Task: estimate the r2SCAN+U result for Ba4SrU3O12 (space group C2).
Answer: density of states effective mass for electrons 2.5 m0, effective density of states at the conduction band edge at 300 K 1e+20 cm⁻³, energy separation to the next conduction band of the same spin 0.18 eV, energy offset to the CBM of the other spin channel 0.42 eV, DOS effective mass m*$_{DOS}$ (holes) 10 m0 and N$_{V}$ (300 K) 8.4e+20 cm⁻³

Task: estimate the r2SCAN+rVV10 result for triclinic C$_{14}$H$_{9}$Cl$_{3}$N$_{2}$ (space group #2).
Answer: energy separation ΔE to the next valence band 0.17 eV

Q: What does r2SCAN give for cubic Cu1 In1 Rh2 (space group #225)?
A: The volume per atom is 14.6 Å^3/atom.

Task: estimate the r2SCAN+rVV10 result for triclinic C$_{8}$H$_{11}$N$_{3}$O$_{3}$S (space group #2).
Answer: number of 2p electrons per carbon atom in filled states 2.8, occupied C 2p band centre relative to the VBM -4.81 eV, number of 1s electrons per hydrogen atom in filled states 0.6, occupied H 1s band centre relative to the VBM -5.30 eV, number of 2p electrons per oxygen atom in filled states 4.8 and occupied O 2p band centre relative to the VBM -2.92 eV

Task: estimate the r2SCAN result for tetragonal Nb5 P4 Pd4 (space group #87).
Answer: ε″ (interband, 3 eV) 16 and ε″ (interband, 5 eV) 10

Q: What does r2SCAN give for cubic Ga16 Hf6 Rh7 (space group #225)?
A: The ε″ (interband, 3 eV) is 15 and the ε″ (interband, 5 eV) is 12.

Q: What does r2SCAN with spin–orbit coupling give for monoclinic Pd1 S4 Sn1 (space group #10)?
A: The r2SCAN band gap with spin-orbit coupling is 0.52 eV.

Task: estimate the GW (G0W0@r2SCAN) result for Zn3(BO3)(PO4) (space group Cm).
Answer: calculated direct band gap 6.46 eV, quasiparticle residue at the top of the valence band 0.80, quasi-particle pole strength at the conduction band bottom 0.85, calculated band gap with SOC 6.31 eV and calculated minimum direct band gap with spin-orbit coupling 6.45 eV

Task: estimate the r2SCAN+rVV10 result for Ba3Ag2Zn2P4 (space group P-3m1).
Answer: optical dielectric constant (real part, 633 nm) 17 and ε″(633 nm) 6.7

Task: estimate the r2SCAN+rVV10 result for monoclinic Cl2 I4 Te1 Tl2 (space group #12).
Answer: calculated direct band gap 1.93 eV and calculated band gap with SOC 1.60 eV

Q: What does r2SCAN give for SmCr4Al8 (space group I4/mmm)?
A: The average Bader volume of Sm is 19.0 Å3, the average Bader volume of Cr is 16.6 Å3 and the average Bader volume of Al is 16.0 Å3.

Q: What does r2SCAN give for Ti2FeRu3Rh2B2 (space group P2/m)?
A: The net spin moment is 0.03 Bohr magnetons per atom.
Experimentally, Ti2FeRu3Rh2B2 (P4/mbm) has a saturation moment per atom of 0.17 μB (5 K, at 7 T).

Task: estimate the r2SCAN with spin–orbit coupling result for monoclinic Ba1 Br4 Cu1 K1 (space group #11).
Answer: valence-band spin splitting 0.00 meV, linear spin-splitting coefficient for holes 0.00 eV Å, conduction-band spin splitting Δ$_{c}$ 0.00 meV and conduction-band spin-splitting constant α 0.00 eV Å

Task: estimate the r2SCAN+rVV10 result for orthorhombic Ba1 Ga2 Sb2 (space group #62).
Answer: electron effective mass along [010] 0.18 m0, m$_{e}$* along a 0.45 m0 and electron m* (∥ c) 1.8 m0

Q: What does r2SCAN give for tetragonal Ag5 Sc4 Y1 (space group #123)?
A: The density of states at the Fermi level is 0.66 per eV per atom.

Q: What does r2SCAN give for tetragonal Pr1 Rh2 Si2 (space group #139)?
A: The ρλ along the worst axis is 18.0 ×10⁻¹⁶ Ω m².

Task: estimate the r2SCAN shifted to the HSE06 gap result for orthorhombic B1 F4 In1 (space group #31).
Answer: RI (long-wavelength limit) 1.57, high-frequency relative permittivity 2.46, index of refraction n for 589 nm light 1.60, birefringence in the long-wavelength limit 0.011, birefringence value (Δn) at λ = 589 nm 0.015 and constringence 25

Task: estimate the r2SCAN result for orthorhombic C2 Ti2 V1 (space group #63).
Answer: compression modulus 238 GPa

Task: estimate the r2SCAN+rVV10 shifted to the HSE06 gap result for monoclinic C$_{16}$H$_{19}$FO (space group #4).
Answer: refractive index at 39° from [001] at a wavelength of 589 nm 1.62, n$_{b}$(589 nm) 1.75 and principal refractive index at 589 nm (18° from a) 1.76

Task: estimate the r2SCAN+U result for orthorhombic Co1 Cu2 O3 (space group #59).
Answer: EFG V$_{zz}$ (Cu) -6.10 ×10²¹ V/m², copper electric field gradient (EFG) asymmetry parameter 0.32, Cu quadrupolar coupling constant C$_{Q}$ (absolute value) 32.4 MHz, highest Cu NQR frequency 16.5 MHz, EFG V$_{zz}$ (Co) -8.21 ×10²¹ V/m² and cobalt electric field gradient (EFG) asymmetry parameter 0.15

Task: estimate the r2SCAN+U result for cubic F12 Mn3 Rb4 Sr1 (space group #229).
Answer: EFG V$_{zz}$ (Rb) 3.01 ×10²¹ V/m², rubidium electric field gradient (EFG) asymmetry parameter 0.00, Rb quadrupolar coupling constant C$_{Q}$ (absolute value) 9.71 MHz, highest Rb NQR frequency 4.85 MHz, EFG V$_{zz}$ (Sr) 0.00 ×10²¹ V/m² and EFG V$_{zz}$ (Mn) -3.92 ×10²¹ V/m²

Task: estimate the r2SCAN result for triclinic Cd1 Li2 O8 W2 (space group #2).
Answer: average Bader volume of Li 3.1 Å3, average Bader volume of Cd 13.7 Å3, average Bader volume of W 9.1 Å3 and average Bader volume of O 13.6 Å3

Task: estimate the r2SCAN result for tetragonal Hf1 Mo2 Nb3 (space group #123).
Answer: optical absorption per unit volume of a small spherical particle in water between 400 and 700 nm 11 μm²/μm³ and optical absorption per unit volume of a small spherical particle in water between 700 and 1350 nm 3.9 μm²/μm³

Task: estimate the r2SCAN+rVV10 result for rhombohedral Ir1 Pd3 Se8 (space group #166).
Answer: lightness (L*) 75, color coordinate a* 1, CIELAB yellow-blue coordinate b* 5 and chroma in the CIE L*a*b* colour space 5

Q: What does r2SCAN give for tetragonal Ge1 La2 Zn7 (space group #115)?
A: The reflectivity at 450 nm is 57 %, the reflectivity at 550 nm is 57 %, the reflectivity at 633 nm is 58 % and the reflectivity at 650 nm is 58 %.

Task: estimate the r2SCAN result for CaScAg4 (space group Cmmm).
Answer: ΔE$_{f}$ -0.22 eV atom⁻¹

Q: What does r2SCAN give for triclinic Ag2 Cu1 F8 Y1 (space group #2)?
A: The second-order elastic constant C$_{11}$ is 106 GPa, the second-order elastic constant C$_{12}$ is 56.6 GPa, the second-order elastic constant C$_{13}$ is 66.0 GPa, the second-order elastic constant C$_{22}$ is 110 GPa, the second-order elastic constant C$_{23}$ is 62.7 GPa and the second-order elastic constant C$_{33}$ is 104 GPa.

Q: What does r2SCAN give for tetragonal As1 Pt4 Si2 Sr2 (space group #119)?
A: The average Bader volume of Sr is 16.8 Å3, the average Bader volume of Pt is 25.2 Å3, the average Bader volume of Si is 12.6 Å3 and the average Bader volume of As is 19.2 Å3.

Q: What does r2SCAN give for tetragonal Al4 Cu2 Ni1 (space group #139)?
A: The volume per atom is 13.8 Å^3/atom.

Task: estimate the r2SCAN result for orthorhombic Nb12 Pd3 Ta1 (space group #47).
Answer: reflectivity at 450 nm 64 %, reflectivity at 550 nm 66 %, reflectivity at 633 nm 67 % and reflectivity at 650 nm 67 %

Q: What does r2SCAN give for rhombohedral Ag3 Np1 S8 Sc3 (space group #166)?
A: The on-site magnetic moment m_Np is 2.92 Bohr magnetons.

Task: estimate the r2SCAN result for cubic Ag1 Al1 Au1 Zn1 (space group #216).
Answer: optical absorption per unit volume of a small spherical particle in water between 400 and 700 nm 12 μm²/μm³ and optical absorption per unit volume of a small spherical particle in water between 700 and 1350 nm 4.8 μm²/μm³